First-principles data

We ran PET-OMAD-S (machine-learned potential) on PbGaZn4Ag2Ba2 (C2, No. 5) (under uniaxial strain of -2.4% in the [010] direction, other dimensions fixed) and found that its E(ε) − E(0) is 2.989 meV/atom and its applied uniaxial stress (σ > 0 for tension) is -1.773 GPa. When Hf2MoCo6Al3 (P4/mmm) is calculated with PBEsol, the atomic volume is 13.0 Å³/atom. We ran PET-OMAD-S (machine-learned potential) on Hf3Si3N8 (R3, No. 146) (under biaxial strain of +3% in the (0001) plane) and found that its E(ε) − E(0) is 15.56 meV/atom and its average of the two in-plane principal stresses (tension taken as positive) is 6.952 GPa. We ran HSE06 on ε-Ti2N (P42/mnm, No. 136) (-4.5% [001] uniaxial strain) and found that its computed bandgap is 0.00 eV. We ran RPA@r2SCAN on KIrS2 (P63/mmc) and found that its formation enthalpy is -0.90 eV/atom. When ZrMnO3 (R3c, No. 161) (under biaxial strain of -0.75% in the (0001) plane) is calculated with LDA, the maximum spin magnetic moment on a single atom is 4.614 μB. We ran vdW-DF on Pd2TiO6 (P-31m, No. 162) and found that its atomic volume is 11.0 Å³/atom. We ran r2SCAN on Sc4Ba3O9 (R-3, No. 148) (under biaxial strain of -2% in the (0001) plane) and found that its atomic volume is 14.1 Å³/atom.